Simulation summary

## α-Al2O3, pair made of a Cl-for-O substitution and an Y-for-Al substitution, charge +2, spin 1/2, about C1 symmetry, nucleus: O with 3 Al at 1.87 to 2.00 Å, with the most spin
HSE06 results
smallest-magnitude principal value of the ¹⁷O hyperfine tensor: 62.3 MHz
principal component of A(¹⁷O) with the second-largest magnitude: 62.4 MHz
largest-magnitude principal value of the ¹⁷O hyperfine tensor: -263 MHz
core contribution to the ¹⁷O Fermi contact term: 91.4 MHz

## monoclinic HfO2, pair made of a La-for-Hf substitution and a Sn-for-Hf substitution, charge 0, spin 1/2, about C1 symmetry, nucleus: O with 1 Sn at 2.00 Å, 1 Hf at 2.09 Å, 1 O at 2.14 Å and 1 La at 2.41 Å, 2.14 Å from the atom with the most spin
HSE06 results
smallest-magnitude principal value of the ¹⁷O hyperfine tensor: 6.96 MHz
principal component of A(¹⁷O) with the second-largest magnitude: 7.77 MHz
largest-magnitude principal value of the ¹⁷O hyperfine tensor: -178 MHz
core contribution to the ¹⁷O Fermi contact term: 53.2 MHz